Calculated properties

hexagonal YHS (P-6m2, #187)
functional: r2SCAN+D4, averaged at 300 K
mean hole effective mass m$_h$*: 0.28 m0

tetragonal CaYAlO$_4$ (I4mm, #107)
functional: r2SCAN, averaged at 300 K
mean hole effective mass m$_h$*: 1.21 m0

LiCa3Cu2As3 (Amm2)
functional: r2SCAN, averaged at 300 K
mean hole effective mass m$_h$*: 0.25 m0

monoclinic HgV$_2$O$_6$ (C2/m, #12)
functional: r2SCAN, averaged at 300 K
mean hole effective mass m$_h$*: 3.55 m0